First-principles data

gaseous Hf(vinyl)(OMe)3, name: trimethoxo(vinyl)hafnium; binary-encounter-Bethe (BEB) theory on Hartree-Fock orbitals with an ωB97M-V threshold (remark: not checked against measurements); electron-impact ionisation rate coefficient for Maxwellian electrons at kT = 2 eV 5e-16 m³/s
gaseous Hf(CF3)(NMe2)3, name: tris(dimethylamido)(trifluoromethyl)hafnium; binary-encounter-Bethe (BEB) theory on G0W0 levels//ωB97X-D3(BJ) (remark: not checked against measurements); electron-impact ionisation rate coefficient for Maxwellian electrons at kT = 2 eV 9.8e-16 m³/s; electron-impact ionisation rate coefficient for Maxwellian electrons at kT = 3 eV 7e-15 m³/s; electron-impact ionisation rate coefficient for Maxwellian electrons at kT = 5 eV 4.4e-14 m³/s; electron-impact ionisation rate coefficient for Maxwellian electrons at kT = 10 eV 2.3e-13 m³/s
gaseous Si2H5(NiPr2), name: (diisopropylamino)disilane; binary-encounter-Bethe (BEB) theory on G0W0 levels//ωB97X-D3(BJ) (remark: not checked against measurements); electron-impact ionisation rate coefficient for Maxwellian electrons at kT = 2 eV 7.6e-16 m³/s; electron-impact ionisation rate coefficient for Maxwellian electrons at kT = 3 eV 6e-15 m³/s; electron-impact ionisation rate coefficient for Maxwellian electrons at kT = 5 eV 3.9e-14 m³/s; electron-impact ionisation rate coefficient for Maxwellian electrons at kT = 10 eV 2.1e-13 m³/s
gaseous SiMe3Br, name: bromotrimethylsilane; binary-encounter-Bethe (BEB) theory on G0W0 levels//ωB97X-D3(BJ) (remark: not checked against measurements); electron-impact ionisation rate coefficient for Maxwellian electrons at kT = 2 eV 4e-16 m³/s; electron-impact ionisation rate coefficient for Maxwellian electrons at kT = 3 eV 3.6e-15 m³/s; electron-impact ionisation rate coefficient for Maxwellian electrons at kT = 5 eV 2.4e-14 m³/s; electron-impact ionisation rate coefficient for Maxwellian electrons at kT = 10 eV 1.3e-13 m³/s
gaseous Ca(O2CH)2, name: bis(formato)calcium; binary-encounter-Bethe (BEB) theory on G0W0 levels//ωB97X-D3(BJ) (remark: not checked against measurements); electron-impact ionisation rate coefficient for Maxwellian electrons at kT = 2 eV 1.7e-16 m³/s; electron-impact ionisation rate coefficient for Maxwellian electrons at kT = 3 eV 1.7e-15 m³/s; electron-impact ionisation rate coefficient for Maxwellian electrons at kT = 5 eV 1.3e-14 m³/s; electron-impact ionisation rate coefficient for Maxwellian electrons at kT = 10 eV 7.5e-14 m³/s
gaseous Ti(OMe)4(AsH3), name: (arsine)tetramethoxotitanium; binary-encounter-Bethe (BEB) theory on G0W0 levels//ωB97X-D3(BJ) (remark: not checked against measurements); electron-impact ionisation rate coefficient for Maxwellian electrons at kT = 2 eV 6.9e-16 m³/s; electron-impact ionisation rate coefficient for Maxwellian electrons at kT = 3 eV 5.8e-15 m³/s; electron-impact ionisation rate coefficient for Maxwellian electrons at kT = 5 eV 3.8e-14 m³/s; electron-impact ionisation rate coefficient for Maxwellian electrons at kT = 10 eV 2e-13 m³/s
gaseous SnMe4, name: tetramethyltin; binary-encounter-Bethe (BEB) theory on G0W0 levels//ωB97X-D3(BJ) (remark: not checked against measurements); electron-impact ionisation rate coefficient for Maxwellian electrons at kT = 2 eV 4.6e-16 m³/s; electron-impact ionisation rate coefficient for Maxwellian electrons at kT = 3 eV 3.8e-15 m³/s; electron-impact ionisation rate coefficient for Maxwellian electrons at kT = 5 eV 2.5e-14 m³/s; electron-impact ionisation rate coefficient for Maxwellian electrons at kT = 10 eV 1.3e-13 m³/s
gaseous WOF4, name: tetrafluorooxotungsten; binary-encounter-Bethe (BEB) theory on G0W0 levels//ωB97X-D3(BJ) (remark: not checked against measurements); electron-impact ionisation rate coefficient for Maxwellian electrons at kT = 2 eV 2.4e-17 m³/s; electron-impact ionisation rate coefficient for Maxwellian electrons at kT = 3 eV 4.2e-16 m³/s; electron-impact ionisation rate coefficient for Maxwellian electrons at kT = 5 eV 5e-15 m³/s; electron-impact ionisation rate coefficient for Maxwellian electrons at kT = 10 eV 4.1e-14 m³/s
gaseous HfF2(OH), name: difluoro(hydroxo)hafnium; binary-encounter-Bethe (BEB) theory on G0W0 levels//ωB97X-D3(BJ) (remark: not checked against measurements); electron-impact ionisation rate coefficient for Maxwellian electrons at kT = 2 eV 4e-16 m³/s; electron-impact ionisation rate coefficient for Maxwellian electrons at kT = 3 eV 2.3e-15 m³/s; electron-impact ionisation rate coefficient for Maxwellian electrons at kT = 5 eV 1.2e-14 m³/s; electron-impact ionisation rate coefficient for Maxwellian electrons at kT = 10 eV 5.6e-14 m³/s
gaseous ZnMe, name: methylzinc; binary-encounter-Bethe (BEB) theory on G0W0 levels//ωB97X-D3(BJ) (remark: not checked against measurements); electron-impact ionisation rate coefficient for Maxwellian electrons at kT = 2 eV 5.4e-16 m³/s; electron-impact ionisation rate coefficient for Maxwellian electrons at kT = 3 eV 2.8e-15 m³/s; electron-impact ionisation rate coefficient for Maxwellian electrons at kT = 5 eV 1.3e-14 m³/s; electron-impact ionisation rate coefficient for Maxwellian electrons at kT = 10 eV 5.6e-14 m³/s
gaseous GaMe(OSiMe3), name: methyl(trimethylsiloxo)gallium; binary-encounter-Bethe (BEB) theory on G0W0 levels//ωB97X-D3(BJ) (remark: not checked against measurements); electron-impact ionisation rate coefficient for Maxwellian electrons at kT = 2 eV 6.3e-16 m³/s; electron-impact ionisation rate coefficient for Maxwellian electrons at kT = 3 eV 4.7e-15 m³/s; electron-impact ionisation rate coefficient for Maxwellian electrons at kT = 5 eV 2.9e-14 m³/s; electron-impact ionisation rate coefficient for Maxwellian electrons at kT = 10 eV 1.5e-13 m³/s
gaseous Ti(MeCp)H3, name: trihydrido(methylcyclopentadienyl)titanium; binary-encounter-Bethe (BEB) theory on Hartree-Fock orbitals with an ωB97M-V threshold (remark: not checked against measurements); electron-impact ionisation rate coefficient for Maxwellian electrons at kT = 2 eV 4.8e-16 m³/s; electron-impact ionisation rate coefficient for Maxwellian electrons at kT = 3 eV 3.8e-15 m³/s; electron-impact ionisation rate coefficient for Maxwellian electrons at kT = 5 eV 2.4e-14 m³/s; electron-impact ionisation rate coefficient for Maxwellian electrons at kT = 10 eV 1.2e-13 m³/s